[r²SCAN+D3(BJ)] ZrTiSnS₆ (P3m1, #156), -2% uniaxial strain along [11-20]: E(ε) − E(0) = 3.815 meV/atom, applied uniaxial stress (σ > 0 for tension) = -2.876 GPa
[PBEsol] GaAlNAs (P3m1, #156): lowest zone-centre optic mode frequency (negative when imaginary) = 47.43 cm^-1
[PBEsol] CoPdAgIn (Pmmm, #47) (remark: doubtful: it relaxed to a cell whose proportions differ from the given one's by over 8%): electronic density of states near the Fermi level (within about 0.2 eV) = 0.942 states/eV per atom, average Fermi velocity = 1.976 10⁵ m/s, spin polarization around the Fermi energy = -74.47 %, Voigt–Reuss–Hill shear modulus = 47.20 GPa, aggregate Young's modulus Y (VRH) = 127.9 GPa, largest local spin magnetic moment μ_spin = 1.207 μ_B
[r²SCAN] FrNa₂AsS₄ (I4̄2m, #121), +2.25% biaxial strain in the (100) plane: lowest zone-centre optic mode frequency (negative when imaginary) = 42.40 cm^-1, average ε∞ = 3.500, static refractive index n(0) averaged over directions = 1.871